Computed values

| Formula | Space group | Case | Method | Remark | Magnetic moment [μB/atom] |
|---|---|---|---|---|---|
| FeZnPb2O6 | R3 | -1.5% uniaxial strain along [0001] | vdW-DF-cx | - | 0.41 |
| BaRhSO6 | No. 149 | sheared by +1.5% between the [0001] and [11-20] axes | r²SCAN | - | 0.11 |
| Fe6GaGe | P-6m2 | -1% biaxial strain in the (0001) plane | WC | - | 1.61 |
| PbCuF4 | No. 12 | - | WC | doubtful: a missing or small moment may come from starting with too little spin, or none | 0.00 |
| IrCr2SbO8 | Cmmm | -1.5% uniaxial strain along [001] | r²SCAN | doubtful | 0.33 |
| wolframite-type nickel molybdate | No. 13 | - | PBEsol+SOC | - | 0.33 |
| Sc2Mn4SiGeC2 | Amm2 | +4.5% shear strain between [100] and [001] | LDA | - | 0.56 |
| D019 MoCo3 | P63/mmc | +1% biaxial strain in the (0001) plane, other dimensions held | r²SCAN | - | 0.46 |
| HfFePd6 | P4/mmm | -1.6% biaxial strain in the (001) plane | rMS-RPBEl | - | 0.55 |